According to r2SCAN ΔSCF on r2SCAN+rVV10 geometries, a C atom (bonded to H, O and 2 C; one of 4 alike) of intact adsorbed Ti(OiPr)4 on bare MgO(100) surface (coverage 0.57 per nm²) (remark: not checked against measurements) has a core-level C 1s binding-energy shift (relative to C bonded to H, O and 2 C in gaseous Ti(OiPr)4) of -0.96 eV, an initial-state part of the C 1s shift (relative to C bonded to H, O and 2 C in gaseous Ti(OiPr)4) of -0.10 eV and a final-state (screening) part of the C 1s shift (relative to C bonded to H, O and 2 C in gaseous Ti(OiPr)4) of -0.86 eV. At the HSE06 ΔSCF on r2SCAN geometries level, an In atom (with a share of the trapped electrons; neighbours O at 2.11, 2.22 and 2.59 Å; nearest metal Zn at 2.64 Å; 3.1 Å from the defect) at interstitial H (charge -1; as a hydroxyl; nearest metals In at 2.6 Å, In at 2.6 Å, Ga at 2.7 Å, Ga at 2.8 Å and Ga at 3.0 Å) in amorphous In-Ga-Zn-O (In:Ga:Zn = 1:2:1) (remark: not checked against measurements; a learned potential made the glass; metals trap two of the electrons, and in HSE06 such forms are almost never as stable as charge +1; includes a lasting rearrangement of the glass; without the cell's charged background, about 0.2 eV higher per unit of positive charge) shows a core-electron binding energy shift ΔCEBE of In 3d from the In mean in the defect-free film of 0.34 eV. At the r²SCAN level, an O atom (neighbours Ga at 1.90 Å (which has 4 O), In at 2.13 Å (5 O), In at 2.29 Å (6 O); 2.23 Å from the defect) at an O vacancy (charge +1; the missing O was bonded to 2 In and 1 Ga; nearest metals In at 2.0 Å, Ga at 2.0 Å, In at 2.0 Å, In at 3.5 Å and In at 3.9 Å) in amorphous In-Ga-O with In:Ga = 2:1 (remark: a learned potential made the glass; the structure isn't a minimum in HSE06; it may ionize in a larger cell; this form is never the stable one in HSE06) shows a Ns↑ − Ns↓ in the atom's PAW sphere of 0.005 electrons and a p-projected spin density integrated over the atomic PAW sphere of 0.045 electrons. According to r²SCAN, diffusion of the interstitial H along the Σ19 (331)[1-10] symmetric tilt grain boundary in diamond-cubic Si (charge -1) (remark: not checked against measurements; no finite-size charge correction; a filled level lies in the conduction band, so the defect's own charge may not be the cell's) has a migration barrier Em, [11-6] direction of 0.93 eV and a lowest-direction migration energy relative to bulk of -0.18 eV. At the r2SCAN+rVV10 level, the band of the O-H stretch of hydrogen-bonded OH bonded to three Al (4 modes per cell) at the reacting site before the step O-H* + HfCl4 → O-HfCl3* + HCl on hydroxylated α-Al2O3(1-102) with terminal and bridging OH densities of 4.1 and 4.1 nm⁻² (1.2 nm² cell) (remark: such values missed their lab check in r2SCAN+rVV10) shows a ν̃_harm of the band's lowest-wavenumber component of 2857 cm⁻¹ and a position of the band's highest-lying mode in the harmonic approximation of 2868 cm⁻¹. At the r2SCAN+rVV10 with HSE06 band edges level, a Ge-on-Te substitution (Ge_Te) in tellurobismuthite (Bi2Te3) (on the 6c site with 3 Bi + 2 Te neighbours at a mean 3.36 Å, with the pure elements as reservoirs) (remark: not checked against measurements) shows a formation energy with the Fermi level at midgap of 1.88 eV and a defect charge state q (EF at midgap) of -2 e. At the HSE level, the Mn interstitial (Mn_i) in zinc blende SiGe (an ordered alloy, charge +1, spin 2, about C3v symmetry, nucleus: Ge with 4 Si at 2.40 to 2.46 Å and 1 Mn at 2.81 Å, 2.81 Å from the atom with the most spin, mean of 3 alike) (remark: the isotropic part lacks core polarization) shows a principal HFCC A(⁷³Ge), smallest in magnitude of -1.83 MHz, a ⁷³Ge principal hyperfine coupling constant of intermediate magnitude of -2.12 MHz and a principal ⁷³Ge HFCC of greatest magnitude of -3.93 MHz. According to harmonic transition-state theory on rev-vdW-DF2, the reaction Ru(CO)4* → Ru(CO)3* + CO* on Al/Ru-terminated RuAl(110) (remark: this method missed its lab check on barriers; a bond is so stretched that an adsorbate may be little more than its pieces; a ligand is bound by another atom than usual; the barrier may be far too high, as the path may not begin at the reactant's lowest pose; it probably has a faster way to split; the saddle is mainly another motion than the bond's breaking; further bonds break past the saddle) has a log10 kf(200 °C) in s⁻¹ of 7.1, a log10 kf(300 °C) in s⁻¹ of 8.5 and a log10 kf(400 °C) in s⁻¹ of 9.4. At the RPBE level, diffusion of the interstitial H along the coincidence interface of Si-terminated NiSi2(111) with Ta-terminated WC-type TaN(0001) (matched at 7:12 surface cells, rotated by 10.9°, TaN strained by -1% and -1%) (remark: the same calculation in r2SCAN missed its lab check; an idealized interface) shows a migration barrier Em, [-101] direction of 1.09 eV, a migration barrier Em, [1-21] direction of 1.09 eV, a lowest-direction migration energy relative to bulk of 0.91 eV and a migration barrier in the easiest direction minus the bulk's, plus the segregation energy of -0.83 eV. According to PBEsol on r2SCAN geometries, interstitial Sr in amorphous SiBCN containing 8% H (charge +2, Fermi level at mid-gap, mean over cells' lowest sites) (remark: not checked against measurements; the glass is a bond-switching model; the guest binds to a flaw of the glass in some cells; the glass settled further in some cells) has a solution energy relative to bulk Sr of -1.97 eV and a dissolution energy with respect to a free Sr atom of -3.78 eV. According to rev-vdW-DF2 on r2SCAN+rVV10 geometries, one V adatom on free-standing monolayer 1H-MoS2 with one Mo replaced by Re (remark: not checked against measurements; assumes that the spin changes freely; a lower state that displaces an atom of the sheet isn't counted) has a through-plane migration barrier across the sheet from the deepest site of 1.80 eV. At the DD-PBE0 on HSE06 geometries level, the F–Ga complex (F_i–Ga_Zr) in monoclinic ZrO2 in P2_1/c (charge -1, spin 1/2, about C1 symmetry, nucleus: Zr with 7 O at 2.09 to 2.29 Å and 1 F at 2.15 Å, 2.22 Å from the atom with the most spin) (remark: this charge is never the stable one) shows a quadrupolar coupling constant of ⁹¹Zr of -27.2 MHz and a Voronoi spin population of the atom of -0.014 electrons. According to r2SCAN+rVV10, the reaction In(CH3)2* → InCH3* + CH3* (decomposition of an adsorbed fragment; the group's CH3 moves to a surface Al atom that is three or more bonds from its site, and its In atom bonds to a surface N atom that is two bonds from its site) at two bonded surface atoms (Al-H and N-In(CH3)2) on otherwise clean AlN(10-10) (1.23 nm² cell) (remark: its k-points omit Γ, so the gap may be too wide) has a top of the slab's occupied states referenced to vacuum before the step of -5.80 eV and a slab LUMO energy relative to vacuum before the reaction step of -2.47 eV. According to r2SCAN ΔSCF on r2SCAN+rVV10 geometries, a C atom (bonded to H and 2 C; one of 3 alike) of intact adsorbed pyridine on aminated m-HfO2(001) with 3.8 bridging NH2/nm² and 3.8 bridging OH/nm² (coverage 0.95 per nm²) (remark: its lab check passed, but had no case like this; the surface is metastable, as it has a lower form; less sure, as electrons probably drifted into a level that the hole pulls down) has a C 1s BE (vs. E_vac of the adsorbate-free surface, one-point calibration to experiment) of 290.30 eV. At the harmonic transition-state theory on rev-vdW-DF2 level, the reaction Ir(EtCp)(cod)* → Ir(cyclo[CCH2CH2CHCHCH2CH2CH])(EtCp)* + H* on Ir(211) precovered with 7.7 NH per nm² (1.82 nm² cell, cod: 1,5-cyclooctadiene) (remark: this method missed its lab check on clean surfaces' barriers; an adsorbed state may be short-lived; may be too fast, as any rise to the separated fragments isn't counted) shows a log10 kf(200 °C) in s⁻¹ of 3.9, a log10 kf(300 °C) in s⁻¹ of 5.5 and a log10 kf(400 °C) in s⁻¹ of 6.6. According to LAK on r2SCAN geometries, an O atom (neighbours Ga at 1.86 Å (which has 3 O), Zn at 2.01 Å (4 O), Zn at 2.04 Å (4 O), Zn at 2.06 Å (4 O); H at 2.14 Å; 2.14 Å from the defect) at an O vacancy with one H 3.4 Å away (charge 0; as H on metal; the missing O was bonded to 2 Ga and 1 Zn; the metals nearest to the vacant site are Ga at 1.3 Å, Ga at 2.0 Å, Zn at 2.6 Å, Zn at 3.1 Å and Zn at 3.4 Å) in amorphous In-Ga-Zn-O (In:Ga:Zn = 1:1:2) (remark: a learned potential made the glass; this form is never the stable one in HSE06) has a Ns↑ − Ns↓ in the atom's PAW sphere of 0.005 electrons and a p-projected spin density integrated over the atomic PAW sphere of 0.068 electrons.